First-principles data

HSE06 hybrid DFT predicts that oxygen interstitial close to the amorphous SiO₂/amorphous InGaZnO₄ interface (1.7 Å into the amorphous InGaZnO4 from interface 2, bonded to 1 O at charge +2, bonded to 1 Ga + 1 In + 1 Zn at charge -2) (remark: one site in one model; this method missed its lab check) has a +1/0 CTL referenced to the VBM of amorphous InGaZnO₄ of 1.03 eV, a depth of the (+1/0) defect level below the conduction band edge of amorphous InGaZnO₄ of 1.59 eV, a +1/0 CTL referenced to the VBM of amorphous SiO₂ of 2.20 eV and a depth of the (+1/0) defect level below the conduction band edge of amorphous SiO₂ of 5.28 eV.
r2SCAN meta-GGA predicts that V_O with added N near the a-Al₂O₃/a-InGaZnO₄ interface (1.2 angstroms inside the Al₂O₃ (amorphous) from interface 1) (remark: one site in one model; one charge is only metastable; the glass itself may hold the carrier; includes a wider rearrangement of the stack; the same calculation in HSE06 missed its lab check) has a +2/+1 CTL referenced to the VBM of amorphous InGaZnO₄ of 2.15 eV and a +1/0 CTL referenced to the VBM of amorphous InGaZnO₄ of -0.36 eV.